1. BaSrNBr (space group R$\bar{3}$m): r2SCAN effective mass of electrons 0.60 m_0
2. ZnMoN$_2$ (zinc molybdenum nitride) (space group P6$_3$/mmc), carriers: electrons: HSE06 with spin-orbit coupling where it matters, over all directions effective mass of electrons 0.53 m_0
3. SrAu$_2$SiSe$_4$ (space group C222$_1$), carriers: electrons: HSE06 with spin-orbit coupling where it matters, over all directions effective mass of electrons 0.30 m_0
4. β-SrHfS$_3$: r2SCAN, without spin-orbit coupling, over all directions effective mass of electrons 0.46 m_0